Calculated properties

formula; system; method; remark; NQCC C_Q for ¹⁷O [MHz]
amorphous InGaZnO4 of low density (4.75 g/cm³); "O atom (bonded to 3 In; 3.37 Å from the defect) at an O vacancy holding one H (charge +1; as H on metal; the missing O was bonded to 3 In; nearest metals In at 2.0 Å, In at 2.2 Å, In at 2.3 Å, Ga at 3.2 Å and Zn at 3.6 Å)"; LAK on r²SCAN geometries; "such values missed their lab check; a learned potential made the glass"; 5.19